First-principles data

Compound & Space group & Case & Method & Remark & Result \\
\hline
Li+Sc co-substituted ZnO in the zinc blende structure (cation site fractions: Li 8.33%, Sc 8.33%) & - & stress-free, one quasi-random Zn40Li4Sc4O48 cell & r²SCAN+rVV10 & not checked against measurements & energy relative to the wurtzite phase 12.6 meV per formula unit \\
O diffusion along the coincidence interface of Ir(111) with O-terminated α-quartz SiO2(0001) & - & matched at 13:4 surface cells, rotated by 13.9°, SiO2 strained by -0.4% and -0.4% & DFT-r2SCAN & this method missed its lab check; an idealized interface; metastable, as the host can rebuild around the defect; may depend on the cell's width & migration activation energy E$_{m}$ of the O interstitial along [$\bar{1}$01] 1.51 eV; migration activation energy E$_{m}$ of the O interstitial along [1$\bar{2}$1] 1.51 eV \\
anatase (titania) & - & nitrogen–nitrogen complex (N$_{O}$–N$_{O}$), charge +2, Ci but nearly C2h symmetry & DFT-r2SCAN & - & length of the defect's N-N bond 1.229 Å; total spin moment m$_{spin}$ 0 Bohr magnetons \\
Be-Hf co-doped h-BN-like AlN (12.5% Be, 12.5% Hf of cation sites), constrained to be planar & - & stress-free, one quasi-random Al36Be6Hf6N48 cell & DFT-PBEsol & not checked against measurements & energy relative to the wurtzite phase 135.4 meV per formula unit \\
a-InGaZnO (In:Ga:Zn = 3:1:1) & - & H atom (neighbours In at 1.81 Å (which has 4 O), In at 1.86 Å (4 O); nearest O at 2.15 and 2.73 Å) at interstitial H (charge -1; as H on metal; nearest metals In at 1.8 Å, In at 1.9 Å, In at 3.1 Å, In at 3.3 Å and Ga at 3.4 Å) & LAK on r²SCAN geometries & such values missed their lab check, which had only other elements; a learned potential made the glass; usually not the lowest form at this charge & ²H QCC (C_Q) 0.064 MHz; asymmetry η$_{Q}$ of the quadrupole coupling tensor 0.31 \\
moly disilicide & I4/mmm & vacancy-mediated migration of potassium, on Si's site, paired with a vacancy of Si & DFT-r2SCAN & this method missed its lab check; may not be converged with the cell's size & activation energy of diffusion at a fixed vacancy concentration 0.34 eV \\
amorphous Ga-Zn-O with Ga:Zn = 5:1 & - & O atom (neighbours Ga at 1.80 Å (which has 4 O), Ga at 1.84 Å (3 O); 2.34 Å from the defect) at an O vacancy (charge 0; the missing O was bonded to 3 Ga; nearest metals Ga at 1.2 Å, Ga at 1.7 Å, Ga at 2.6 Å, Ga at 3.1 Å and Ga at 3.1 Å), 1 eV broadening, energy scale calibrated to ZnO's measured peak & r²SCAN with a full core hole & such values missed their lab check; a learned potential made the glass; includes a lasting rearrangement of the glass & oxygen K-edge XAS onset (0.25 Mb cross-section threshold) 531.49 eV; intensity-weighted mean energy of the O K-edge absorption (528–548 eV) 538.45 eV; energy of the 1st of 4 peaks in the oxygen K-edge X-ray absorption spectrum 532.7 eV; O K-edge absorption peak energy (2nd of 4 peaks) 537.3 eV; position of the 3rd of 4 oxygen K-edge X-ray absorption peaks 542.7 eV; photon energy of the 4th of 4 absorption maxima at the oxygen K edge 547.2 eV \\
F-43m AlAs containing 3.4×10²⁰ cm⁻³ of C_Al defects (1.56% of Al sites) & - & periodic array of neutral dopants, at the undoped r2SCAN lattice, no spin-orbit coupling & LAK on r²SCAN geometries & not checked against measurements; other states lie between the host-like edges & computed E$_{g}$(doped) − E$_{g}$(undoped), taken between host-like band edges -0.027 eV \\
zinc blende indium(III) phosphide & F$\bar{4}$3m & rhodium incorporated on the indium sublattice, net spin 0 μB at charge +2 and 1 μB at charge +1 & DFT-r2SCAN & such values missed their lab check & lattice relaxation energy in charge state +2, starting from the relaxed structure of charge state +1 0.14 eV; Huang–Rhys S of the final charge state +2 after a vertical transition at the geometry of charge state +1 9.0; energy of the effective phonon mode at charge +2, 1D configuration coordinate for the +2/+1 transition 13 meV; lattice relaxation energy in charge state +1, starting from the relaxed structure of charge state +2 0.15 eV; Huang–Rhys S of the final charge state +1 after a vertical transition at the geometry of charge state +2 9.5; energy of the effective phonon mode at charge +1, 1D configuration coordinate for the +2/+1 transition 14 meV \\
rhenium & P6$_{3}$/mmc & in tension along [2-1-10], other stresses relaxed & DFT-r2SCAN & in r2SCAN the structure is unstable, or nearly so, even before it's strained & elastic strain energy per atom under a tensile strain of 1% 2.1 meV per atom; elastic strain energy per atom under a tensile strain of 2.5% 12.4 meV per atom; elastic strain energy per atom under a tensile strain of 5% 42.1 meV per atom; elastic strain energy per atom under a tensile strain of 7.5% 77.8 meV per atom \\
bare monoclinic-phase HfO$_{2}$ ($\bar{1}$11) substrate & - & surface Hf atom (bonded to 6 O, and to F of the adsorbate; 1.3 Å below the adsorbate-free surface's top heavy atom; one of 4 alike) beside the adsorbed product of the step WF6 → WF5* + F*, coverage 0.76 per nm² & PBEsol ΔSCF on r²SCAN+rVV10 geometries & its lab check passed, but had no case like this; the product may have lower forms; less sure for a transition metal in a compound & Hf 4f7/2 relative binding energy (substrate line set to zero) 0.17 eV \\
a-InGaZnO (In:Ga:Zn = 2:1:1) & - & O atom (bonded to 1 In and 2 Ga; 3.46 Å from the defect) at an O vacancy with one H 2.3 Å away (charge -1; as H on metal; the missing O was bonded to 1 In, 1 Ga and 1 Zn; the metals nearest to the vacant site are Ga at 1.6 Å, In at 1.8 Å, Zn at 2.6 Å, Zn at 2.9 Å and Ga at 3.4 Å) & HSE06 on r²SCAN geometries & such values missed their lab check; a learned potential made the glass; metals trap two of the electrons, and in HSE06 such forms are almost never as stable as charge +1 & C_Q (e²qQ/h) of ¹⁷O 5.34 MHz \\
film of Hf$_{0.5}$Zr$_{0.5}$O$_{2}$ on SiO$_{2}$-covered Si(001) & - & Si atom (bonded to 1 H at 1.72 Å and 4 Si at 2.33 to 2.52 Å; bonded to the added H; 7.4 Å into the Si from the Si/SiO2 interface at the channel's upper face) at interstitial H (charge -1; 7.4 Å into the Si from the Si/SiO2 interface at the channel's lower face) in a stack & HSE06 ΔSCF & atoms' shifts narrowly missed their lab check; one small model of the interface; the frozen core made Si's shifts 12% too large in test molecules & Si 2p XPS chemical shift from the mean binding energy inside the defect-free silicon -0.44 eV \\
CH$_{3}$CH(CH$_{3}$)CH$_{3}$ adsorbate on Ni$_{2}$Al$_{3}$(10$\bar{1}$1), Al-terminated & - & - & detailed balance with unit sticking on optB88-vdW//rev-vdW-DF2 & the same calculation in rev-vdW-DF2 missed its lab check on binding energies & log₁₀ of the desorption rate coefficient in s⁻¹ at 200 °C 10.5; log₁₀ of the desorption rate coefficient in s⁻¹ at 300 °C 11.2; log₁₀ of the desorption rate coefficient in s⁻¹ at 400 °C 11.7 \\
a-Ga$_{2}$O$_{3}$ & - & O atom (bonded to 3 Ga; 3.22 Å from the defect) at an O vacancy (charge +2; the missing O was bonded to 3 Ga; nearest metals Ga at 2.0 Å, Ga at 2.2 Å, Ga at 2.6 Å, Ga at 3.1 Å and Ga at 3.4 Å) & LAK on r²SCAN geometries & such values missed their lab check; a learned potential made the glass & C_Q (e²qQ/h) of ¹⁷O 5.74 MHz \\
Ta interstitial in a-Ti$_{35}$Al$_{15}$N$_{50}$ & - & relaxed from the largest voids, mean over sites & DFT-r2SCAN & this method missed its lab check; a learned potential made the glass; single hops understate the barrier to diffusion & minimum single-hop barrier 2.20 eV; dissolution energy at the saddle point of the lowest-barrier hop, relative to bulk Ta 2.60 eV \\
WSSe (Se-W-S upward) sliding atop WSSe (S-W-Se upward) from AbA BcB to AbA CaC stacking & - & under a vertical pressure of 8 GPa, sites lettered from the bottom, anions in capitals & r²SCAN+rVV10 & not checked against measurements & τ$_{max}$ for interlayer sliding 1616 MPa; monolayer 2D elastic constant C11 145.4 N/m; monolayer 2D elastic constant C12 30.0 N/m \\
polar orthorhombic ZrO$_{2}$ (space group Pca2_1) with 3.12% of the cations replaced by La and 3.12% by V & - & stress-free, one quasi-random Zr30LaVO64 cell, uniform polarization reversal through the tetragonal structure & DFT-PBEsol & not checked against measurements & energy barrier to polarisation reversal, ΔE$_{b}$ 20.8 meV per formula unit; energy offset of the reversed-polarization state from the starting state, without dopant migration -8.6 meV per formula unit; spontaneous polarisation along c, taken as half the switched charge 48.3 μC/cm2 \\
gas-phase ion-pair formation e⁻ + MoF5(SMe) → MoF5⁻ + SMe⁺ (rearranged) + e⁻ & - & - & r²SCAN-D4//ωB97X-D3(BJ) & not checked against measurements & thermodynamic threshold (T = 0 K) 6.84 eV \\
the gas-phase insertion HfF4 + SiHCl → Hf(SiHClF)F3 & - & - & PW6B95-D3(BJ)//ωB97X-D3(BJ) & the same calculation in ωB97M-V missed its lab check on transition metals' reaction enthalpies; an atom bridges the metal and another atom in the product & enthalpy of reaction at 298 K -103.2 kJ mol⁻¹ \\
monoclinic (P21/c) Hf0.5Zr0.5O2 with Al on 3.12% of the cation sites and P on 3.12% of the cation sites & - & stress-free, one quasi-random Hf15Zr15AlPO64 cell & DFT-PBEsol & not checked against measurements & mean electronic dielectric constant 5.00 \\
a Si vacancy near the interface of SiO2 on relaxed Si0.25Ge0.75(001) & - & 0.2 Å into the amorphous SiO2 from interface 1, at a site bonded to 2 O + 2 Si, Fermi level at the VBM of Si0.25Ge0.75, against Si & HISS & one site in one model; the defect moves or rebonds away from this site; includes a wider rearrangement of the stack; not checked against measurements & formation energy, charge state -1 3.14 eV \\
B diffusion along the Σ3(111)[1$\bar{1}$0] symmetric tilt GB in fcc Ir & - & - & DFT-PBEsol & the same calculation in r2SCAN missed its lab check & diffusion activation energy along [1$\bar{1}$0], including any defect formation 1.88 eV; diffusion activation energy along [11$\bar{2}$], including any defect formation 1.88 eV; change in diffusion activation energy from bulk to boundary (direction of lowest activation energy) -0.62 eV; difference between grain-boundary and bulk activation energies plus segregation energy (lowest-barrier direction) -0.61 eV \\
polar orthorhombic (Pca21) Hf0.5Zr0.5O2 with Sr on 6.25% of the cation sites and compensating vacancies on 3.12% of the O sites & - & (111) film at +2% biaxial strain, one quasi-random Hf15Zr15Sr2O62 cell, uniform polarization reversal with oxygen crossing the cation planes, through Pbcm & r²SCAN+rVV10 & not checked against measurements & energy barrier to polarisation reversal, ΔE$_{b}$ 140.5 meV per formula unit; energy offset of the reversed-polarization state from the starting state, without dopant migration 1.1 meV per formula unit; spontaneous polarisation along c, taken as half the switched charge 66.2 μC/cm2; out-of-plane spontaneous polarization 37.5 μC/cm2 \\